| Crystal | System | Method | Remark | ΔE_co-ads of the two molecules prior to reaction (negative means binding) [eV] | ΔE_r from isolated reactants to desorbed products [eV] | Minimum ΔE_rxn over the sites sampled (separated reactants → separated products) [eV] | Reaction energy with products still adsorbed, relative to the separated reactants [eV] |
|---|---|---|---|---|---|---|---|
| α-cristobalite SiO2(101) with 4.9 Q3 silanols per nm² | etch step (*O)3Si(OH) + HF(g) + H2O(g) → (*O)2SiF(OH) + *OH + H2O(g) (HF breaking the Si-O back bond, with H2O as the proton's relay), 1.63 nm² cell | r2SCAN+rVV10 | not checked against measurements | -1.37 | -0.08 | -0.52 | -0.59 |